[rMS-RPBEl] MoV₁₁ [Immm]: mean density of states in a window of roughly ±0.4 eV centred on EF = 1.529 states/eV per atom
[GGA-PBEsol] AlAu₂Pd₃ [Cmmm], -1% equibiaxial strain in (001): mean density of states in a window of roughly ±0.4 eV centred on EF = 0.309 states/eV per atom, strain-induced change in total energy = 0.921 meV atom⁻¹, average of the two in-plane principal stresses (tension taken as positive) = -0.952 GPa
[HSE] CuFeSi [Cmcm]: mean density of states in a window of roughly ±0.4 eV centred on EF = 0.243 states/eV per atom, largest local spin magnetic moment μ_spin = 2.878 μB
[r²SCAN] Au7Ag2In2 [C2/m], +0.5% uniaxial strain along [001]: mean density of states in a window of roughly ±0.4 eV centred on EF = 0.280 states/eV per atom
[GGA-PBEsol] Co₃Si [Pm3̄m], in the ferromagnetic phase: mean density of states in a window of roughly ±0.4 eV centred on EF = 1.461 states/eV per atom, spin polarisation of the electronic states near the Fermi level = -25.56 %, largest local spin magnetic moment μ_spin = 0.371 μB
[r²SCAN] BNi₄Y [P6/mmm], -0.5% equibiaxial strain in (0001): mean density of states in a window of roughly ±0.4 eV centred on EF = 0.552 states/eV per atom, strain-induced change in total energy = 0.663 meV atom⁻¹, average of the two in-plane principal stresses (tension taken as positive) = -1.558 GPa
[HSE12] Ag₈In₃Sn [R3m]: mean density of states in a window of roughly ±0.4 eV centred on EF = 0.284 states/eV per atom
[GGA-PBEsol] Ag3InGa2Se6 [C2/m], +1.5% uniaxial strain along [100]: mean density of states in a window of roughly ±0.4 eV centred on EF = 0.350 states/eV per atom, strain-induced change in total energy = 0.886 meV atom⁻¹, uniaxial normal stress (compression negative) = 0.982 GPa
[r²SCAN] Co6NiPd [Pm]: mean density of states in a window of roughly ±0.4 eV centred on EF = 0.783 states/eV per atom, spin polarisation of the electronic states near the Fermi level = -66.81 %, largest local spin magnetic moment μ_spin = 1.950 μB
[optB86b-vdW] RhIn3 [P42/mnm], at 8 GPa: mean density of states in a window of roughly ±0.4 eV centred on EF = 0.270 states/eV per atom
[GGA-PBEsol] In₄LiMgSr₆ [C2/m], under uniaxial strain of -0.5% in the [100] direction: mean density of states in a window of roughly ±0.4 eV centred on EF = 0.713 states/eV per atom
[HSE06+D3(BJ)] C₁₀H₆Br₂AgI₄N₂ [P1̄] (remark: doubtful: a missing or small moment may come from starting with too little spin, or none): mean density of states in a window of roughly ±0.4 eV centred on EF = 0.112 states/eV per atom
[MS-PBEl] GeSiY [P6̄m2], P6̄m2 site ordering, fraction of unlike pairs = 100%: mean density of states in a window of roughly ±0.4 eV centred on EF = 0.511 states/eV per atom
[DFT-LDA] TiCuAgF8 [P3m1]: mean density of states in a window of roughly ±0.4 eV centred on EF = 0.679 states/eV per atom, largest local spin magnetic moment μ_spin = 0.062 μB
[GGA-PBEsol] Fe₁₁Ir₄Mn [Pm3̄m], +1.6% equibiaxial strain in (001): mean density of states in a window of roughly ±0.4 eV centred on EF = 0.993 states/eV per atom, spin polarisation of the electronic states near the Fermi level = 8.50 %, largest local spin magnetic moment μ_spin = 2.602 μB, strain-induced change in total energy = 5.072 meV atom⁻¹, average of the two in-plane principal stresses (tension taken as positive) = 4.270 GPa
[GGA-PBEsol] Cr₃N₄Nb₄W [Amm2]: mean density of states in a window of roughly ±0.4 eV centred on EF = 0.375 states/eV per atom
[rVV10] Mo₄SSnTe₉ [Cm]: mean density of states in a window of roughly ±0.4 eV centred on EF = 0.442 states/eV per atom
[GGA-PBEsol] Pt₂S₆SeTeV₂ [Cm]: mean density of states in a window of roughly ±0.4 eV centred on EF = 0.381 states/eV per atom, spin polarisation of the electronic states near the Fermi level = 31.23 %, largest local spin magnetic moment μ_spin = 0.962 μB
[r²SCAN] C₄S₂Sc₈SeTe [Imm2]: mean density of states in a window of roughly ±0.4 eV centred on EF = 0.130 states/eV per atom
[TASK] Hf₃Se₅Te₃Ti [P3m1], +2.4% strain along [11̄00], no Poisson relaxation: mean density of states in a window of roughly ±0.4 eV centred on EF = 0.225 states/eV per atom
[GGA-PBEsol] Ca₂LuP₃Pt₇ [I4̄m2]: mean density of states in a window of roughly ±0.4 eV centred on EF = 0.311 states/eV per atom, G_VRH = 58.49 GPa, modulus of elasticity (Hill average) = 156.8 GPa, elastic tensor component C11 = 236.8 GPa, elastic tensor component C12 = 125.0 GPa, elastic tensor component C13 = 124.9 GPa
[HSE] CrN₆Nb₃Zr₂ [P3m1], nonmagnetic calculation: mean density of states in a window of roughly ±0.4 eV centred on EF = 0.365 states/eV per atom
[GGA-PBEsol] Co₂Hf₃Si₅Ti₂ [Pmm2]: mean density of states in a window of roughly ±0.4 eV centred on EF = 0.727 states/eV per atom
[HISS] AgCo₈NiPt₂ [P2/m], under uniaxial strain of +2% in the [010] direction: mean density of states in a window of roughly ±0.4 eV centred on EF = 0.247 states/eV per atom, spin polarisation of the electronic states near the Fermi level = -30.52 %, largest local spin magnetic moment μ_spin = 2.413 μB
[r²SCAN] Ru2CuAl6 [C2/m], C2/m order: mean density of states in a window of roughly ±0.4 eV centred on EF = 0.446 states/eV per atom, configurational energy (Immm ordering taken as zero) = -0.940 meV atom⁻¹
[rSCAN] Pb₃Ti₅ [P6₃/mcm], under uniaxial strain of -1.2% in the [0001] direction: mean density of states in a window of roughly ±0.4 eV centred on EF = 0.948 states/eV per atom
[BEEF-vdW] GaMgPd₄Zn₂ [Cmmm], at 8 gigapascals: mean density of states in a window of roughly ±0.4 eV centred on EF = 0.302 states/eV per atom
[rev-vdW-DF2] ordered TiSe₁.₅Te₀.₅ [P6̄m2]: mean density of states in a window of roughly ±0.4 eV centred on EF = 0.676 states/eV per atom
[GGA-PBEsol] O₈Pt₄Zn [R3̄m], same cell size and shape as Ni₄ZnO₈: mean density of states in a window of roughly ±0.4 eV centred on EF = 0.477 states/eV per atom
[GGA-PBEsol] Si₄Ta₃Ti₂ [P2₁/c]: mean density of states in a window of roughly ±0.4 eV centred on EF = 0.437 states/eV per atom
[HSE] Al₇Co₂Ni₃Pt₂ [P4/mmm], +1% equibiaxial strain in (001): mean density of states in a window of roughly ±0.4 eV centred on EF = 0.288 states/eV per atom, strain-induced change in total energy = 1.115 meV atom⁻¹, average of the two in-plane principal stresses (tension taken as positive) = 1.504 GPa
[SCAN+rVV10] O₉Sc₂Sr₃Zr [P3̄m1]: mean density of states in a window of roughly ±0.4 eV centred on EF = 0.722 states/eV per atom